Compound, System, Theory, Remark, "Change in defect formation energy at -1.5% volumetric strain under hydrostatic deformation, charge state -2, Fermi level at the VBM [meV]", "Change in defect formation energy at +1.5% volumetric strain under hydrostatic deformation, charge state -2, Fermi level at the VBM [meV]", "ΔE_form (-2% biaxial strain, (001) plane, q = -2, EF at VBM) [meV]", "ΔE_form (+2% biaxial strain, (001) plane, q = -2, EF at VBM) [meV]", "Formation enthalpy change of the defect in charge state -2 with uniaxial loading along [100] to -1% strain, preferred orientation, Fermi energy at the valence-band edge [meV]", "Formation enthalpy change of the defect in charge state -2 with uniaxial loading along [100] to +1% strain, preferred orientation, Fermi energy at the valence-band edge [meV]"
α-Al2O3, "Mg–H defect pair (Mg_Al–H_i), ground-state configuration in each charge state", HSE06, the pair may not be bound; not checked against measurements, 257, -257, 706, -1134, 103, -228